DFT results

Formula, Space group, Method, Average distance from Hg to its 2 nearest neighbors [Å]
Rb2PdHg2Cl8, C2/m, r2SCAN, 2.337